Ge vacancy near the SiO2/Ge(001) interface, 3.4 Å into the Ge from interface 1, at a site bonded to 4 Ge by hybrid DFT (HSE06) (remark: one site in one model; this method missed its lab check) => isotropic Ge-73 hyperfine coupling constant of the atom with the largest spin density, charge state +1 -140.8 MHz
Ga dangling bond (backed by three N) with the Ga replaced by Ge, near the interface of Si3N4 on the polar faces of GaN, 0.6 Å into the GaN from interface 1, the Ga face, (0001), of GaN against Si3N4 by hybrid DFT (HSE06) (remark: one site in one model; this method missed its lab check) => isotropic Ge-73 hyperfine coupling constant of the atom with the largest spin density, charge state +1 -368.0 MHz